First-principles data

With rev-vdW-DF2, we obtain for the band of the C-C stretch of CH bonded to two C and Hf (mixed with the bend of CH bonded to two C and Hf; C-C stretch of CH3 bonded to C; the 3rd highest in wavenumber of 3 such; one mode per cell) at the reacting site after the step Si-H* + Hf(MeCp)2Me(OMe) → Si-Hf(MeCp)2(OMe)* + CH4 on hydrogen-terminated silicon (100)-(2×1) with one hydrogen atom at each end of every dimer (in-plane cell area of 1.2 nm²) (remark: not checked against measurements; the product may have lower forms) an IR band intensity per simulation cell (electric field along the surface normal) of 0.0 km/mol.
With r2SCAN, we obtain for Zn diffusion along the coincidence interface of Cu(111) with β-Si3N4(0001) (9:1 surface unit cells, twist angle 0°, in-plane strain in Si3N4 of -0.3% and -0.3%) (remark: this method missed its lab check; an idealized interface) an activation energy for migration of the Zn–vacancy pair on Cu sites along [-101] of 0.94 eV and an activation energy for migration of the Zn–vacancy pair on Cu sites along [1-21] of 0.94 eV.
With r2SCAN+rVV10 on rev-vdW-DF2 geometries, we obtain for an ordered monolayer of the alcohol C12H26O (R-OH → RO* + ½ H2, R = dodecyl) on bare Co(0001) (4.76 molecules per nm², 1 per cell) (remark: not checked against measurements; uncertain by about 0.2 μB) a change in the ferromagnetic slab's spin magnetic moment on monolayer formation of 0.4 μB per molecule.
Calculations on the vacancy–S complex (Va_N–S_N) in wurtzite GaN (P6_3mc) (charge 0, Cs symmetry, local vibrational mode: the highest of 3, mainly a stretch of Ga-S, in a phonon gap) with r2SCAN (remark: its lab check passed, but had no case like this; the structure may be metastable in r2SCAN) yield a harmonic isotope shift for ³²S → ³⁴S at the S atom of the defect of -8.6 1/cm.
With HSE06 on r2SCAN geometries, we obtain for an O atom (bonded to 1 Ga and 2 Zn; to 1 In, 1 Ga and 2 Zn without the defect; 2.73 Å from the defect) at an O vacancy with one H 2.2 Å away (charge -1; as H on metal; the missing O was bonded to 3 Ga; the metals nearest to the vacant site are Ga at 1.6 Å, Ga at 1.6 Å, Ga at 2.5 Å, Ga at 3.2 Å and Ga at 3.3 Å) in amorphous In-Ga-Zn oxide (In:Ga:Zn = 1:3:2) (remark: such values missed their lab check; a learned potential made the glass; metals trap two of the electrons, and in HSE06 such forms are almost never as stable as charge +1) an electric quadrupole coupling constant C_Q of the O-17 nucleus of -2.63 MHz.
With rev-vdW-DF2, we obtain for solid Co(C7H9N)2(hfac)2 (C7H9N has SMILES CCc1ccncc1) (molecular crystal, space group P21/c, 2 formula units per primitive cell, an ordered model of a disordered crystal) a density of 1.681 g cm⁻³ and a lattice parameter along the unique axis of 8.959 angstrom.
Calculations on the reaction N-H* + Si(NCO)4 → N-Si(NCO)3* + HNCO (first ligand exchange) on (0001)-oriented beta-Si3N4 with surface concentrations of 6.0 NH2/nm2 and 6.0 NH/nm2 (in-plane supercell area of 1.50 nm²) with rev-vdW-DF2//r2SCAN+rVV10 (remark: r2SCAN+rVV10 missed its lab check on barriers) yield an activation energy from the adsorbed state of 0.28 eV, a transition-state energy relative to the separated reactants of -0.29 eV, a reverse activation barrier E_a,r with respect to the adsorbed products of 0.60 eV and an overall energy barrier including desorption (largest rise from any state to a subsequent one) of 0.42 eV.
Calculations on diffusion of the pair of substitutional O and a vacancy on N sites along the Σ5 (001) twist grain boundary in rock-salt TiN with PBEsol (remark: not checked against measurements) yield a ΔE_m ([310]) of 2.49 eV, a ΔE_m ([-130]) of 2.49 eV, a lowest activation energy for migration along the boundary minus that in the bulk of -0.87 eV and a migration barrier in the easiest direction minus the bulk's, plus the segregation energy of -2.63 eV.